First-principles data

crystal & functional & surface formation energy [J m-2] \\
\hline
double perovskite Sr2CuTeO6(100) & r2SCAN & 1.23 \\